Simulation summary

According to SevenNet-0 (machine-learned potential), Hf₃Zr₃Ir₄Cu₂ in C2/m, no. 12 (remark: doubtful: it relaxed to a cell whose proportions differ from the given one's by over 8%) has a Debye temperature Θ_D from the average sound velocity of 164.9 K.
At the DFT-PBEsol level, Cs2Ga2As2O in C2/m shows a Debye temperature Θ_D from the average sound velocity of 219.1 K.
At the PET-OMat-S (machine-learned potential) level, PtCoAl₃ in P2₁/m, no. 11 shows a Debye temperature Θ_D from the average sound velocity of 408.4 K.
At the DFT-PBEsol level, Ba₂Sr₂Ca₃ in P1̄, no. 2 shows a Debye temperature Θ_D from the average sound velocity of 141.1 K.
At the DFT-r2SCAN level, Na₃CrSiCO₇ in P2₁/m, no. 11 shows a Debye temperature Θ_D from the average sound velocity of 491.5 K.
At the MACE-MPA-0 (machine-learned potential) level, WCo₄Rh₄ in Cm, no. 8 shows a Debye temperature Θ_D from the average sound velocity of 442.7 K.
According to DFT-r2SCAN, GdScO3 in P21/m has a Debye temperature Θ_D from the average sound velocity of 405.1 K.
At the DFT-HSE06 level, ZrTi₃Ni₄Ge₄ in P4̄3m, no. 215 shows a Debye temperature Θ_D from the average sound velocity of 489.6 K.
According to DFT-PBEsol, Ti₂Nb₂C₃ in C2/m, no. 12 has a Debye temperature Θ_D from the average sound velocity of 668.1 K.
At the DFT-PBEsol level, TaV₅C₄ in C2/m, no. 12 shows a Debye temperature Θ_D from the average sound velocity of 630.9 K.
According to PET-OMat-S (machine-learned potential), Sr₂MgP₂ in Cmc2₁, no. 36 has a Debye temperature Θ_D from the average sound velocity of 324.7 K.
According to DFT-PBEsol, TaRh in P4/mmm, no. 123 has a Debye temperature Θ_D from the average sound velocity of 332.4 K.